First-principles data

[TASK] In vacancy near the interface of Al2O3 on In-terminated InP(001), distance into InP from interface 1 of 1.2 Å, interface 1 being the upper (001) face of InP with cation termination, against Al2O3, neighbours 2 O + 2 P (remark: one site in one model; a metastable level in HSE06; the defect moves or rebonds away from this site; a charge may be bound only by the small cell; the same calculation in HSE06 missed its lab check): thermodynamic charge transition level ε(+3/+2) referenced to the InP valence band maximum = 0.35 eV